DFT results

Formula  Symmetry  Case  Theory  Work of adhesion to MgO(001) by r2SCAN [J/m²]
B19 WIr  Pmma  partner: MgO(001), face: (0 1 1)  r²SCAN  1.05